Calculated properties

We ran r²SCAN on monoclinic NbSnO3F(100) (Cc, no. 9) and found that its specific surface energy is 0.53 J/m2.

When monoclinic SnTl4S4(201) (P2/m, no. 10) is calculated with r²SCAN+rVV10, the specific surface energy is 0.25 J/m2.

When tetragonal PtMgCa4Si2(411) (I4/mcm, no. 140) is calculated with r²SCAN, the specific surface energy is 0.93 J/m2.

We ran r²SCAN on orthorhombic In3Mg2Ba3(010) (Cmcm, no. 63) and found that its specific surface energy is 0.43 J/m2.

When orthorhombic SnInLiSe4(013) (I2_12_12_1, no. 24) is calculated with r²SCAN, the specific surface energy is 0.36 J/m2.

We ran r²SCAN on the (110) surface of Ag3BiFe4O12 (Im-3) (remark: may be polar) and found that its specific surface energy is 0.96 J/m2.

In the lab, the (100) surface of LiF (Fm-3m) shows a surface energy of 0.34 J/m² (single crystal, (100) face, low temperature, cleavage). When cubic lithium fluoride(100) (Fm-3m, no. 225) is calculated with r²SCAN, the specific surface energy is 0.43 J/m2.

When hexagonal GaInS3(11-20) (P6_1, no. 169) is calculated with r²SCAN+rVV10, the specific surface energy is 0.56 J/m2.

When trigonal InZnSbTe(0001) (P3m1, no. 156) is calculated with r²SCAN+rVV10, the specific surface energy is 0.26 J/m2.

When tetragonal Cu2Ni2Mn4N(114) (I4/mmm, no. 139) is calculated with r²SCAN, the specific surface energy is 1.79 J/m2.

We ran r²SCAN on hexagonal cesium magnesium chloride(21-30) (P6_3/mmc, no. 194) and found that its specific surface energy is 0.18 J/m2.

We ran r²SCAN on the (013) surface of RbK2LiGe2Si2 (Pnma) and found that its specific surface energy is 0.35 J/m2.

When trigonal IrCr6ScTe12(2-1-12) (P-31m, no. 162) is calculated with r²SCAN, the specific surface energy is 0.45 J/m2.

When rhombohedral Be4SiC3(10-14) (R-3m, no. 166) is calculated with r²SCAN, the specific surface energy is 1.36 J/m2.

When the (201) surface of LuScVFe3 (P213) is calculated with r²SCAN, the specific surface energy is 2.02 J/m2.

When monoclinic scandium(III) sulfide(131) (C2/m, no. 12) is calculated with r²SCAN+rVV10, the specific surface energy is 0.70 J/m2.